{"compound": "stack of α-In2Se3-type In2S3 (fourfold side up), α-In2Se3-type In2S3 (fourfold side up) and α-In2Se3-type In2S3 (fourfold side down) (bottom to top) in AcBbA BaCcB CaAbC stacking", "system": "stacking listed bottom to top, anions in uppercase", "method": "r2SCAN+rVV10", "remark": "not checked against measurements; rough, as the gap is nearly or fully closed", "interlayer binding energy per interface [meV/Å^2]": 15.79, "dipole potential step (upper vacuum relative to lower vacuum) [mV]": 1337.3, "perpendicular 2D polarization P⊥ (positive from bottom to top) [pC/m]": 11.841}
{"compound": "5-layer stack of BN in Ab Ba Ac Ba Ab stacking", "system": "stacking listed bottom to top, anions in uppercase", "method": "r2SCAN+rVV10", "remark": "not checked against measurements", "interlayer binding energy per interface [meV/Å^2]": 21.45, "dipole potential step (upper vacuum relative to lower vacuum) [mV]": 0.0, "perpendicular 2D polarization P⊥ (positive from bottom to top) [pC/m]": 0.000}
{"compound": "AbA/BcB/AbA/BaB/AbA-stacked 5-layer MoS2", "system": "stacking listed bottom to top, anions in uppercase", "method": "LDA", "remark": "not checked against measurements; the LDA lacks long-range dispersion", "interlayer binding energy per interface [meV/Å^2]": 12.73}
{"compound": "parallel-oriented vdW heterobilayer of SnSe2 on GaSe whose stacking order changes from AbbA BcA to AbbA CaB by in-plane translation", "system": "site letters run upward, cations lowercase and anions uppercase, layers constrained to equal in-plane lattice constants", "method": "optB86b-vdW", "remark": "not checked against measurements; sensitive to the choice of valence shells", "interlayer binding energy (in AbbA BcA stacking) [meV/Å²]": 19.42, "sliding barrier (out of AbbA BcA stacking) [meV per unit cell]": 18.17, "sliding barrier per area (out of AbbA BcA stacking) [meV/Å²]": 1.453, "sliding barrier (out of AbbA CaB stacking) [meV per unit cell]": 12.82, "peak interlayer shear stress (out of AbbA BcA stacking) [MPa]": 303}
{"compound": "bilayer of H-MoSTe (S-Mo-Te from the bottom) on WSe2 sliding from AbA BcB to AbA CaC stacking", "system": "site letters run upward, cations lowercase and anions uppercase, layers constrained to equal in-plane lattice constants", "method": "LDA", "remark": "not checked against measurements; the LDA lacks long-range dispersion", "interlayer binding energy (in AbA BcB stacking) [meV/Å²]": 14.61}
{"compound": "a bilayer of MoSSe (S-Mo-Se from the bottom) on MoSe2 sliding from AbA BaB to AbA CbC stacking", "system": "sites lettered from the bottom, anions in capitals, strained to a common lattice", "method": "r2SCAN+rVV10", "remark": "not checked against measurements", "AbA BaB interlayer binding energy [meV/Å^2]": 21.70, "barrier to in-plane interlayer translation out of AbA BaB stacking [meV per unit cell]": 21.60, "sliding barrier per area (initial stacking AbA BaB) [meV/Å^2]": 2.337, "activation barrier Ea along the sliding path from AbA CbC stacking [meV per unit cell]": 6.71, "max. interlayer shear stress (initial stacking AbA BaB) [MPa]": 523}
{"compound": "monolayer SnSe2 on a polar monolayer of CuInP2Se6", "system": "√3×√3 on 1×1 cells, rotated by 30°, the polar layer strained to fit, the polar layer's dipole away from SnSe2, which lies on its side without the Cu", "method": "optB86b-vdW", "remark": "not checked against measurements", "interlayer E_bind [meV/Å^2]": 20.45, "interlayer gap Δz between the interfacial atomic planes [Å]": 3.020, "vacuum-to-vacuum electrostatic potential step (top minus bottom) [V]": -0.437}
{"compound": "a 3-layer stack of GaS in AbbA CaaC AccA stacking", "system": "sites lettered from the bottom, anions in capitals", "method": "LDA", "remark": "not checked against measurements; the LDA lacks long-range dispersion", "interlayer binding energy per interface [meV/Å^2]": 8.47}
{"compound": "single WS2 sheet placed on a single polar sheet of CuBiP2S6", "system": "1×1 polar layer strained to the 2×2 WS2 lattice, with its polarization and copper side toward the overlayer", "method": "rev-vdW-DF2", "remark": "not checked against measurements", "interlayer E_bind [meV/Å^2]": 17.88, "interlayer gap Δz between the interfacial atomic planes [Å]": 3.230, "vacuum-to-vacuum electrostatic potential step (top minus bottom) [V]": 0.220}
{"compound": "ML SnS2/ML Ga2S3 vdW heterostructure (Ga2S3 in the polar α-In2Se3 phase)", "system": "(1×1)/(1×1) cell, lattice mismatch taken up by the polar layer, its dipole and fourfold-coordinated side facing SnS2", "method": "r2SCAN+rVV10", "remark": "not checked against measurements", "interlayer E_bind [meV/Å^2]": 15.55, "interlayer gap Δz between the interfacial atomic planes [Å]": 3.110, "vacuum-to-vacuum electrostatic potential step (top minus bottom) [V]": 1.489, "2D electron density gained by SnS2 from the polar layer [×10¹² cm⁻²]": 1.70}
{"compound": "parallel-stacked bilayer InSe switched from AbbA BccB to AbbA CaaC by interlayer sliding", "system": "strain: -2% biaxial, stacking order: bottom → top, anions: uppercase", "method": "rev-vdW-DF2", "remark": "not checked against measurements; sensitive to the choice of valence shells", "interlayer E_bind [meV/Å^2]": 15.93, "sliding energy barrier [meV per unit cell]": 17.28, "lateral sliding barrier divided by the in-plane cell area [meV/Å^2]": 1.276, "ideal interlayer shear strength [MPa]": 280}
{"compound": "a parallel bilayer of WSe2 sliding from AbA BcB to AbA CaC stacking", "system": "at +1% biaxial strain, sites lettered from the bottom, anions in capitals", "method": "LDA", "remark": "not checked against measurements; the LDA lacks long-range dispersion", "interlayer E_bind [meV/Å^2]": 12.70}